DFT results

HSE06@PBE run on AlB3N4 (space group Pmm2) finished: computed direct band gap = 4.289 eV
rev-vdW-DF2 run on FeCoSeTe (space group Pmm2), (001) in-plane biaxial strain of -1.5% finished: computed Eg = 0.00 eV
AM05 run on B1 TiC finished: density of electronic states g(E) within roughly 0.2 eV on either side of the Fermi level = 0.150 states/eV per atom, isotropic shear modulus μ (Hill approximation) = 191.9 GPa, polycrystalline Young's modulus (Hill) = 465.2 GPa, elastic constant C11 = 560.9 GPa, elastic constant C12 = 123.3 GPa, elastic constant C44 = 175.8 GPa; vs experimental value: shear modulus = 186 GPa (face centered cubic), Young's modulus = 448 GPa (bulk value), C11 = 500 GPa (cubic, single crystal, 298 K), C12 = 110 GPa (single crystal), C44 = 178 GPa (halite, single crystal)
DFT (LDA) run on Ti₃SiC₄ (space group P-43m) finished: CBM effective mass = 0.75 m₀
revPBE run on Ge₃SSeTe (space group Imm2) finished: formation enthalpy = -0.20 eV per atom
DFT-PBE run on PbSnTe2 (space group R-3m) finished: ρ_calc = 7.059 g cm⁻³, mean NN distance = 3.228 Å, a-axis length = 4.587 Å, unit-cell edge length c = 22.50 Å, mean Te-site bond distance (CN = 6) = 3.245 Å
DFT-PBE run on Sn₂GeSiO₈ (space group C2) finished: CBM effective mass = 0.47 m₀
SevenNet-0 (machine-learned potential) run on In₂TeS (space group R-3m), external pressure of 0.5 GPa finished: V/N = 27.0 Å³/atom
AM05 run on β-CoAl finished: V/N = 11.2 Å³/atom
HSE06@PBE run on SnO₂, isolated sheet finished: computed direct band gap = 4.948 eV
PET-OMat-S (machine-learned potential) run on wurtzite MgTe finished: isotropic shear modulus μ (Hill approximation) = 11.84 GPa, polycrystalline Young's modulus (Hill) = 31.75 GPa, elastic constant C11 = 50.76 GPa, elastic constant C12 = 28.34 GPa, elastic constant C13 = 21.54 GPa, elastic constant C33 = 55.07 GPa
DFT-PBE run on Ru₃Pt (space group Pm-3m) finished: ρ_calc = 14.59 g cm⁻³, mean NN distance = 2.717 Å, a-axis length = 3.842 Å, mean Ru-site bond distance (CN = 12) = 2.717 Å